compound, space group, case, functional, remark, result
the reaction Al(CH3)3* + IrF6* → Al(CH3)3F* + IrF5* on Al/Ir-terminated IrAl(110), -, -, rev-vdW-DF2, "this method missed its lab check; a bond is so stretched that an adsorbate may be little more than its pieces; the surface itself rearranges; the barrier may be far too high, as the path may not begin at the reactant's lowest pose; only an estimate, as no saddle converged", barrier height from the separately adsorbed reactants 0.74 eV
4-layer stack of BN in Ab Ba Ac Ca stacking, -, "registry given bottom first, anions in caps", LDA, not checked against measurements, lattice constant (fixed at the monolayer value) 2.489 angstrom; electrostatic potential difference (vacuum above minus vacuum below) 149.9 mV; out-of-plane polarization P_2D (positive upward) 1.327 pC/m
orthorhombic scandium digermanide (ScGe2), Cmcm, -, r2SCAN + SOC, not checked against measurements, G/A (ballistic) across (001) 0.704 ×10¹⁵ S/m²; G/A (ballistic) across (100) 0.591 ×10¹⁵ S/m²; G/A (ballistic) across (010) 0.438 ×10¹⁵ S/m²; G/A (ballistic) across (110) 0.585 ×10¹⁵ S/m²; G/A (ballistic) across (101) 0.629 ×10¹⁵ S/m²; G/A (ballistic) across (011) 0.699 ×10¹⁵ S/m²
cluster of 5 Pd atoms on the bare TiN(100) surface, -, without surface reaction, RPBE, the same calculation in r2SCAN+rVV10 missed its lab check, energy of the heaped or upright form less the flat-lying form -0.46 eV
"Cd-doped InAs (F-43m, 2.8×10²⁰ cm⁻³, 1.56% of In sites substituted)", -, "ordered doping with neutral centers, lattice parameters constrained to undoped r2SCAN+rVV10 values, excluding spin-orbit coupling", TASK on r2SCAN geometries, not checked against measurements, "distance of E_F below the VB edge (undoped host, equal number of holes, jellium countercharge) 0.119 eV"
gaseous Zr(SH)⁺, -, "triplet, cation of: (sulfanyl)zirconium", B2GP-PLYP-D3(BJ)//ωB97X-D3(BJ), "the singlet is spin-contaminated, so the true gap is probably about twice this", electronic energy of the singlet state with respect to the triplet state 0.21 eV
clean tungsten (110) surface, -, "(cyclopentadienyl)tris(dimethylamido)hafnium adsorbed on a full inhibitor layer of methanethiol (bound by MeSH → CH3S* + ½ H2; 8.1 per nm²), 1.48 nm² periodic slab model", rev-vdW-DF2//r2SCAN+rVV10, not checked against measurements, "adsorption energy for molecular (undissociated) adsorption, negative if favorable -0.63 eV"
NH3-promoted aqueous-phase hydrolysis of the Si-O linkage in the SiF3-OSiH3 cluster representing SiO2, -, "plus 3 explicit H2O, etchant conc. 1 M, proceeding associatively", r2SCAN-D4/SMD//B3LYP-D4, "this method missed its lab check; in ωB97M-V/SMD it lies below a neighboring minimum, so is no barrier from that side", "relative Gibbs energy of TS2 (2 H transfers, 25 °C, separated reactants = 0) -10.7 kJ/mol; Gibbs energy change from the separated reactants to the fifth transition state (Si–O bond rupture) at 25 °C -3.5 kJ/mol"